{"compound": "β-Si3N4", "space_group": "P63/m", "system": "Pt on Si's site, charge -3, spin 1/2, about C1 symmetry, nucleus: N with 2 Si at 1.64 to 1.67 Å and 1 Pt at 2.00 Å, 2.0 Å from the atom with the most spin", "method": "PBEsol on HSE06 geometries", "isotropic ¹⁴N hyperfine coupling a [MHz]": 2.96, "axial ¹⁴N hyperfine coupling b (A∥ = a + 2b) [MHz]": 1.90, "quadrupole coupling eQVzz/h of ¹⁴N [MHz]": -1.75, "net spin on the atom (in its Voronoi cell) [electrons]": 0.042}